First-principles data

Na2Li2CaP2 in R-3m | DFT (r2SCAN) | lowest direct bandgap of the r²SCAN bands used as model input 1.93 eV
Li2C2 in Immm | DFT (r2SCAN) | lowest direct bandgap of the r²SCAN bands used as model input 3.98 eV
K2HgSnTe4 in I-42m | DFT (r2SCAN) | lowest direct bandgap of the r²SCAN bands used as model input 1.12 eV
Sn3Se2Br2 in R-3m | DFT (r2SCAN) | lowest direct bandgap of the r²SCAN bands used as model input 0.51 eV
Rb2Sn2S5 in Cmcm | DFT (r2SCAN) | lowest direct bandgap of the r²SCAN bands used as model input 2.54 eV
Zn4Se2I3Br in Pmm2 | DFT (r2SCAN) | lowest direct bandgap of the r²SCAN bands used as model input 2.41 eV
wurtzstannite Cu2CdGeS4 | DFT (r2SCAN) | lowest direct bandgap of the r²SCAN bands used as model input 0.80 eV [measured: band gap 2.05 eV (orthorhombic)]
LiInS2 in P-4m2 | DFT (r2SCAN) | lowest direct bandgap of the r²SCAN bands used as model input 2.51 eV [measured: LiInS2 (Pna21): band gap 3.6 eV]